Calculated properties

TiPS [No. 129] was studied in SG4, where its ΔEf equals -1.12 eV atom⁻¹.

TiMo6Ga [No. 38] was studied in PET-OMat-S (machine-learned potential), where its cell volume per atom equals 15.7 Å3/atom.

Within LDA, Li2AgAuTiS4 [I222] is found to have a ΔEf of -0.98 eV atom⁻¹.

Within OFR2, ZnAlPTe [No. 160] is found to have a cell volume per atom of 23.7 Å3/atom.

Within HSE06, Cs2MgCdAs2 [P-4m2] is found to have a theoretical electronic band gap of 1.27 eV.

Within HISS, EuCa2Zn2 [No. 65] is found to have a cell volume per atom of 32.5 Å3/atom.

Within MACE-MPA-0 (machine-learned potential), PbTa2O6 [No. 12] is found to have a lowest optical phonon frequency at Γ (imaginary shown as negative) of 47.02 1/cm.

Within PBEsol, Ni2AuAg [Fm-3m] is found to have a single-crystal elastic constant C12 of 172.3 GPa, a single-crystal elastic constant C44 of 110.0 GPa, a highest spin moment of any atom of 0.206 Bohr magnetons and a Voigt-Reuss-Hill Poisson ratio ν_VRH of 0.387.

Hg5S2Se3 [Imm2] was studied in Stillinger-Weber (force field), where its lowest optical phonon frequency at Γ (imaginary shown as negative) equals 40.18 1/cm.

Within HSE06, ordered PtCd0.5Zn0.5 [No. 123] (remark: doubtful: it includes the strain energy of another functional's geometry) is found to have a ΔEf of -0.61 eV atom⁻¹.

Within rMS-RPBEl, ordered K0.2Na0.8I [No. 166] is found to have a direction-averaged hole mass mh (harmonic mean) of 1.349 m0.

Pb3SnS4 [No. 166] (under biaxial strain of +2.4% in the (0001) plane, other dimensions fixed) was studied in HSE06, where its theoretical electronic band gap equals 0.58 eV.

CuSi [No. 71] (at 7.5 gigapascals) was studied in r²SCAN, where its cell volume per atom equals 13.1 Å3/atom.

In7P5As2 [No. 160] was studied in HSE06 (remark: doubtful: it includes the strain energy of another functional's geometry), where its ΔEf equals -0.33 eV atom⁻¹.

ZrSn3S6Se2 [No. 166] was studied in PBEsol (remark: without LO-TO splitting), where its highest Γ-point phonon frequency equals 319 1/cm.

Within HSE06, AgCd2InS4 [I-42m] (-1.5% biaxial strain in the (001) plane) is found to have a cell volume per atom of 24.9 Å3/atom.